First-principles data

| Formula | Symmetry | System | Functional | Remark | Result |
|---|---|---|---|---|---|
| rock-salt SnSe | Fm$\bar{3}$m | Ir atom occupying a Sn lattice site (IrSn), site fraction 1/16 | PBEsol+SOC | doubtful | net spin moment of the cell 0.903 μB; largest spin moment on one atom 0.274 μB |
| Ga5AlP4Sb2 | Pmm2 | Te substituting for Sb, 1 in 8 | DFT (r2SCAN) | - | lattice constant a 4.012 Å; lattice constant b 12.15 Å; lattice constant c 5.647 Å; mean distance from the doped site to its 4 nearest neighbours 2.687 Å; change in volume per atom 0.169 % |
| HfTi$_{5}$N$_{4}$O$_{6}$ | Cm | P atom occupying a N lattice site (PN) (site 1 of 4), site fraction 1/12 | HISS | - | calculated widest gap near the Fermi level 2.606 eV; calculated gap between filled and empty levels 2.606 eV |
| Ru$_{2}$B$_{3}$ | P6$_{3}$/mmc | Cl atom occupying a B lattice site (ClB) (6-fold site), site fraction 1/24 | DFT-LDA | - | density of states within about 0.4 eV of the Fermi level 0.371 states/eV per atom |
| Y$_{4}$AlS$_{3}$ | Cmmm | neutral missing Al atom (VAl), cell size N$_{atoms}$ = 32 | DFT (r2SCAN) | - | mean outward shift of the defect site's first shell of neighbours -0.026 Å; largest shift of a host atom 0.069 Å |
| Mg$_{4}$La$_{2}$AuAg | Amm2 | (110) slab, 9.9 Å thick film | WC | - | work function 2.88 eV |
| Fe$_{4}$Pt$_{5}$ | I4/mmm | - | MACE-MPA-0 (machine-learned potential) | - | shear modulus (Hill average) 89.02 GPa; Young's modulus (Hill average) 233.8 GPa; elastic constant C11 334.1 GPa; elastic constant C12 117.9 GPa; elastic constant C13 171.6 GPa; elastic constant C33 286.7 GPa |
| BaRa$_{2}$Al$_{3}$Si$_{3}$H$_{3}$ | R3 | - | HLE17 | - | electron effective mass 0.46 m_e |
| Mo$_{4}$S$_{2}$Se$_{3}$Te$_{3}$ | P1 | neutral missing Mo atom (VMo) (next to 2 S, 1 Se and 3 Te), 24-atom host supercell, chemical potentials taken from the elemental phases | rVV10 | doubtful: it relaxed to a cell whose proportions differ from the given one's by over 8% | formation energy 3.34 eV |
| Ti2Ni3 | C2/m | - | r²SCAN+rVV10 | - | volume 12.4 Å³/atom |
| NbCo$_{4}$Al$_{5}$ | P4/mmm | neutral antisite Co on the Al sublattice (CoAl) (site 1 of 3), cell size N$_{atoms}$ = 40 | DFT (r2SCAN) | - | density of states within about 0.4 eV of the Fermi level 0.419 states/eV per atom; spin polarisation near the Fermi level 27.66 %; net spin moment of the cell 9.392 μB; largest spin moment on one atom 2.214 μB |
| Nb2WSi6 | C222 | Al substituting for Si (next to 2 Nb, 9 Si and 3 W), 16.7% Al | r²SCAN+SOC | - | density of states within about 0.4 eV of the Fermi level 0.306 states/eV per atom |